At the DFT-r2SCAN level, HfZrSi2O8 (#71) shows an effective mass of electrons of 0.60 m_0. According to PBE+U, layered Li2MnO3 (uniaxial strain ε = -0.8% along [010]) (remark: doubtful) has an effective mass of electrons of 3.20 m_0. According to DFT-r2SCAN, InGa4Sb5 (#8) has a theoretical band gap of 0.22 eV. According to DFT-PBEsol, Mg2SSe (#186) (remark: without LO-TO splitting) has a maximum zone-center phonon frequency (no LO-TO splitting) of 383 cm^-1. According to DFT-PBE, BaC2 (barium acetylide) (#139) (lattice parameters set to SrC2 values) has a lowest q = 0 optical phonon frequency ν_opt (minus sign if imaginary) of 118.7 cm^-1 and an average electronic part of the relative permittivity of 3.939. At the vdW-DF2 level, RbKMg2F6 (Fm-3m) shows a bulk modulus of 69 GPa. According to DFT-PBE, Hg3ZnSeTe3 (#160) has a ρ of 7.017 g/cc, an average nearest-neighbor distance ⟨d_NN⟩ of 2.732 Å, a length of lattice vector a of 4.556 Å, a cell parameter along the c axis of 44.59 Å and a mean Hg-site bond distance (CN = 4) of 2.828 Å. According to MACE-MPA-0 (machine-learned potential), TaNb3Se8 (#10) (uniaxial strain ε = -1.5% along [100]) has an atomic volume of 22.1 Å3/atom. At the CHGNet 0.3.0 (machine-learned potential) level, MnTi2O4 spinel ([110] axis strained by +1.5%, remaining dimensions unchanged) shows an E(ε) − E(0) of 1.078 meV atom⁻¹ and an axial stress under uniaxial loading (tensile positive) of 1.958 GPa. According to DFT-PBEsol, HfTiN2 (#160) (remark: without LO-TO splitting) has a maximum zone-center phonon frequency (no LO-TO splitting) of 556 cm^-1. According to DFT (LDA), h-boron nitride has an effective mass of electrons of 0.51 m_0. At the DFT-PBE level, AgSbSe2 (silver antimony selenide) (#156) shows an enthalpy of formation of -0.12 eV atom⁻¹. When AgSbSe2 (Fm-3m) is measured, the formation enthalpy is -91 kJ/mol (298 K, EMF). At the DFT-PBE level, Ga3AlN2As2 (#156) (external pressure of 5 GPa) shows an atomic volume of 16.4 Å3/atom. According to GFN1-xTB (tight binding), Ge7Si (#35) (+1% (001) biaxial strain) has an E(ε) − E(0) of 1.803 meV atom⁻¹ and an average of the two in-plane principal stresses (tension taken as positive) of 1.163 GPa. At the optB88-vdW level, Cu2NiBi (#225) shows an enthalpy of formation of 0.31 eV atom⁻¹. At the GFN1-xTB (tight binding) level, Ni3Si (Pm-3m) (+1.2% biaxial strain in the (111) plane) shows an atomic volume of 12.8 Å3/atom. At the DFT-PBEsol level, Ni2GeSi (#11) (+2% (001) biaxial strain) shows a density of states N(E) averaged over approximately E_F ± 0.4 eV of 0.279 states/eV per atom, an E(ε) − E(0) of 7.982 meV atom⁻¹ and an average of the two in-plane principal stresses (tension taken as positive) of 4.845 GPa. According to revPBE, B2 cobalt monosilicide has an atomic volume of 11.1 Å3/atom. According to DFT (LDA), K4CdP2 (#166) ([0001] axis strained by +3%, remaining dimensions unchanged) (remark: doubtful) has a static dielectric constant of 8.5. At the DFT-PBE level, TiTa4NbC6 (#8) shows a shortest C nearest-neighbour distance of 2.184 Å and a distance from carbon to the furthest atom in its first coordination sphere of 2.271 Å. At the vdW-DF-cx level, GaGe (#216) (lattice parameters set to SnGe values) shows a theoretical band gap of 0.00 eV. According to PET-OMAD-S+D3(BJ) (machine-learned potential), GaAlNP (#156) (+2% (0001) biaxial strain) has an E(ε) − E(0) of 7.816 meV atom⁻¹ and an average of the two in-plane principal stresses (tension taken as positive) of 4.289 GPa. According to DFT-PBE, Pr2V6AsP4 (I4/mmm) has an enthalpy of formation of -0.76 eV atom⁻¹. According to PET-MAD-S 1.6 (machine-learned potential), Hg2PbP2 (P-4m2) (at 3 GPa) has an atomic volume of 22.7 Å3/atom.